First-principles data

According to rev-vdW-DF2//r2SCAN+rVV10, the reaction Mo(C6H6)2 → Mo(C6H6)* + C6H6 on a-SiO2 with an OH site density of 4.1 sites/nm² (in-plane cell area 1.45 nm²) (remark: r2SCAN+rVV10 missed its lab check on barriers; a lower path may exist; a structure isn't fully relaxed; one patch of a glass that a learned potential made; the products lie above the transition state; the slab has a lower form) has an apparent activation energy relative to the separated reactants of 0.72 eV.